Calculated properties

BrCl4ILi6 [Cmmm, No. 65] by PBE0 (remark: doubtful: it includes the strain energy of another functional's geometry) => excess enthalpy over a mechanical mixture of I4/mmm Li3Cl2Br and I4/mmm Li3Cl2I 5.768 meV atom⁻¹